Simulation summary

Compound  Space group  System  Method  Remark  Result
a free-standing (110) film of 4 cation layers cut from rutile (P42/mnm) TiO2  -  2×1 cell, with 1 H2O taken up on each face per 38 Å² cell  r²SCAN+rVV10  the same calculation in HSE06 missed its lab check; sensitive to the arrangement of H; the k-mesh can miss a band edge  ionisation potential from the bulk valence band maximum averaged over the two faces 6.36 eV
gas-phase dissociative ionization e⁻ + As(OMe) → As⁺ + OCH3 + 2 e⁻  -  -  CCSD(T)//ωB97X-D3(BJ)  not checked against measurements; an atom's spin-orbit lowering may be too small  thermochemical reaction threshold ΔE(0 K) 12.45 eV
O-site F dopant in amorphous InGaZnO (In/Ga/Zn = 4/1/1)  -  O site whose first shell was In at 2.13, 2.18, 2.26 and 2.32 Å, electron chemical potential at the CBM, atomic chemical potentials set by ½F2 and ½O2  HISS  a learned potential made the glass; not checked against measurements; one site in one model; may include the glass's own relaxation  E_f (q = +1) -0.77 eV
gas-phase dissociative ionization e⁻ + InH2(SiMe3) → InH(SiMe3)⁺ + H + 2 e⁻  -  -  CCSD(T)//ωB97X-D3(BJ)  not checked against measurements  thermochemical reaction threshold ΔE(0 K) 8.68 eV
the gas-phase reaction Al(iPr-amd)(C2H5)2 → Al(CH3CH(CH3)NC(CH3)NCHCH3)(C2H5)2 + CH3  -  iPr-amd: N,N'-diisopropylacetamidinate  optB88-vdW//PBE0-D3(BJ)  not checked against measurements  heat of reaction, ΔH, at 298 K 295.1 kJ mol⁻¹
LuNi2B2C  I4/mmm  r2SCAN structure  LAK + Boltzmann transport with a constant mean free path  the same calculation in r2SCAN missed its lab check  ordinary Hall coefficient R0 at 295 K in a weak field parallel to a (negative for electron-like carriers) -2.51 ×10⁻¹⁰ m³/C; initial slope dρ_H/dB of the ordinary Hall resistivity at 295 K for B ∥ c (negative if electron-like) -2.30 ×10⁻¹⁰ m³/C; ordinary RH at 295 K (low-field limit, directional average, negative if electron-like) -2.44 ×10⁻¹⁰ m³/C
amorphous GaZnO_x (Ga/Zn = 2/1)  -  O atom (bonded to 1 Ga and 2 Zn; 3.01 Å from the defect) at an O vacancy (charge 0; the missing O was bonded to 3 Ga; nearest metals Ga at 1.4 Å, Ga at 1.6 Å, Ga at 2.3 Å, Zn at 3.2 Å and Ga at 3.3 Å)  r2SCAN  such values missed their lab check; a learned potential made the glass  C_Q (e²qQ/h) of ¹⁷O -4.56 MHz; asymmetry ηQ of the quadrupole coupling tensor 0.49
InGaZnO4 quenched into the amorphous state at 3 K ps⁻¹  -  O atom (bonded to 2 Ga and 1 Zn; to 3 Ga and 1 Zn without the defect; 3.02 Å from the defect) at an O vacancy holding one H (charge +1; as H on metal; the missing O was bonded to 1 Ga and 3 Zn; nearest metals Ga at 1.8 Å, Zn at 1.9 Å, Zn at 2.9 Å, Zn at 3.1 Å and Ga at 3.3 Å)  LAK on r²SCAN geometries  such values missed their lab check; a learned potential made the glass; includes a lasting rearrangement of the glass; the sign means little, as η is near 1  C_Q (e²qQ/h) of ¹⁷O 3.63 MHz
Sn in place of one Si atom 0.3 Å below the Ni/Si-terminated NiSi(111) surface  -  axes b < a < c  rev-vdW-DF2  this method missed its lab check on pure metals  energy to substitute tin for silicon, with solid α-tin and solid silicon as reservoirs -0.22 eV; ΔE_seg (this site minus the equivalent site at 4.9 Å depth) -1.43 eV
amorphous InZnO_x (In/Zn = 1/1)  -  In atom (with a share of the trapped electrons; neighbours O at 2.18, 2.21, 2.27, 2.35 and 2.41 Å; nearest metal Zn at 2.71 Å; 2.0 Å from the defect) at an O vacancy (charge 0; the missing O was bonded to 2 In and 3 Zn; nearest metals Zn at 1.7 Å, In at 2.0 Å, Zn at 2.2 Å, Zn at 2.6 Å and In at 2.6 Å)  r2SCAN  a learned potential made the glass  excess s-electron population in the atomic sphere over that of the same atom in the absence of the defect 0.11
TiO2 in the rutile structure with In on 1 of the Ti sites and Cl on 1 of the O sites in 8 formula units  -  most stable ordering identified (Cm), optimized at zero stress  LDA  not checked against measurements  calculated VBM–CBM gap 1.91 eV
gas-phase EI fragmentation pathway W(CO)5(NH3) + e⁻ → [W(CO)5]⁺ + NH3 + 2e⁻  -  -  B2GP-PLYP-D3(BJ)//ωB97X-D3(BJ)  not checked against measurements  thermochemical reaction threshold ΔE(0 K) 9.90 eV
uncharged aqueous species [HfF3(OH)(H2O)2]  -  six-coordinate octahedral, total spin 0  ωB97M-V/SMD//B3LYP-D4 with no outer waters  -  Hf IAO atomic charge 1.84 e; IAO charge per coordinated F (avg.) -0.59 e; average intrinsic atomic orbital (IAO) charge per coordinated water molecule 0.19 e; IAO charge on the hydroxide ligand -0.47 e; q_IAO(most positive H) 0.445 e
a free-standing (011) film of 8 cation layers cut from polar orthorhombic (Pca21) ZrO2  -  polar axis c, at -3% biaxial strain, with 1 × (OH⁻ added on the positive face and H⁺ added on the negative face) per 36 Å² cell  r²SCAN+rVV10  not checked against measurements; it may have no barrier to the lower form; only metastable  mean d(M–O_2c) at the P⁺ surface 1.98 Å; average Bader charge of 2-fold coordinated O on the positive polar surface -1.26 e; mean d(M–O_3c) at the P⁺ surface 2.09 Å; average Bader charge of 3-fold coordinated O on the positive polar surface -1.30 e; average cation–OH bond length for 1-fold coordinated OH on the positive polar surface 1.96 Å; mean atoms-in-molecules (AIM) charge of OH linked to 1 cation on the positively poled face -0.65 e
CH3NCH2 adsorbed on Si-terminated C49-TiSi2(021) (axes a < c < b)  -  -  RPBE//rev-vdW-DF2  the same calculation in rev-vdW-DF2 missed its lab check on binding energies  Gibbs adsorption energy within the harmonic approximation at 200 °C and 10 Pa 0.69 eV; Gibbs adsorption energy within the harmonic approximation at 300 °C and 10 Pa 0.97 eV; Gibbs adsorption energy within the harmonic approximation at 400 °C and 10 Pa 1.24 eV
diamond cubic elemental silicon  -  F in an interstitial position (F_i), defect charge -1, conc. 1E20 cm-3, temp. 300 K, relaxation-time approx., w/o free-carrier scattering  PBEsol (partly with r²SCAN force constants) + T-matrix and Boltzmann transport  the same calculation in r2SCAN missed its lab check on dopants that give free carriers  50% accumulation frequency of the lattice thermal conductivity 1.6 THz; MFP at the 50% point of the phonon thermal conductivity accumulation function 1500 nm
clean Mo(110)  -  bis(ethylcyclopentadienyl)ruthenium adsorbed on a full inhibitor layer of aniline (bound by aniline → C6H6N* + ½ H2; 2.6 per nm²), less one molecule per cell,, 1.54 nm² supercell  r²SCAN+rVV10  -  d_min(Ru_molecule–Mo_surface) 2.62 Å; d_min(H_molecule–Mo_surface) 1.93 Å; height of the precursor Ru atom above the topmost heavy atom of the undisturbed layer -0.1 Å; net Bader charge on the adsorbed molecule -0.85 e
β-trisilicon tetranitride  -  Mg incorporated on the Si sublattice (MgSi), charge -1, spin 1/2, about Cs symmetry, nucleus: N with 3 Si at 1.72 to 1.74 Å, 2.76 Å from the atom with the most spin, mean of 2 alike  r²SCAN on HSE06 geometries  in a test radical the isotropic part was over 25% off the all-electron value  isotropic hyperfine parameter A_iso of ¹⁴N 1.00 MHz; ¹⁴N anisotropic hyperfine constant b (A∥ = a + 2b) 1.40 MHz
Cl substituting for Al at the Σ5 (310)[001] symmetric tilt grain boundary in RuAl with the CsCl structure  -  Al substitutional site, 3.2 Å off the boundary plane, 1 solute/0.84 nm²  r2SCAN  not checked against measurements  segregation energy E_seg (zero: solute substituting in bulk RuAl, negative: bound) -0.22 eV
V_O in a-In-Ga-Zn-O (In:Ga:Zn = 1:3:6)  -  -  r2SCAN  a learned potential made the glass; not checked against measurements; the RPA puts such levels lower in energy; some of its traps are shallow in r2SCAN, and may ionise in a larger cell  site-to-site standard deviation of the +2/0 thermodynamic transition level 0.30 eV; standard deviation of the (+2/0) charge transition level over sites, after any downhill hop in each charge state 0.29 eV; standard deviation over sites of the +2/0 transition level, both charges at one site 0.28 eV
gas-phase abstraction reaction of H atoms with RuOF4 to give RuOF3 and HF  -  -  PW6B95-D3(BJ) on a saddle from the learned potential OrbMol-v2  not checked against measurements; DFT didn't confirm this saddle  TS electronic energy relative to isolated reactants (doublet surface) 27.5 kJ mol⁻¹
gas-phase dissociation BH2Me → BHMe + H  -  -  B2GP-PLYP-D3(BJ)//ωB97X-D3(BJ)  not checked against measurements  bond dissociation energy D_0 4.36 eV
gas-phase dissociative electron attachment e⁻ + InH2(iPr) → InH2⁻ + iPr  -  -  CCSD(T)//ωB97X-D3(BJ)  not checked against measurements  thermochemical reaction threshold ΔE(0 K) 0.95 eV
reaction Ni(iPr-amd)2(g) + 2 SiH2I2(g) → NiSi2(s) + 2 CH3CH(CH3)NCCH2(g) + 2 CH3CN(g) + C2H2(g) + 4 H2(g) + 4 HI(g)  -  iPr-amd: N,N'-diisopropylacetamidinate  optB88-vdW//rev-vdW-DF2  this method missed its lab check, putting depositions too far uphill  reaction energy without zero-point or thermal corrections 10.13 eV; ΔG_rxn (200 °C, each gas at 1 bar) 1.64 eV; ΔG_rxn (300 °C, each gas at 1 bar) 0.18 eV; ΔG_rxn (400 °C, each gas at 1 bar) -1.29 eV